DFT results

compound & symmetry & case & functional & remark & specific surface energy [J/m2] \\
\hline
MoCr2Ge6 & C222 & (001) surface, 13.4 Å film & r²SCAN & doubtful & 1.25 \\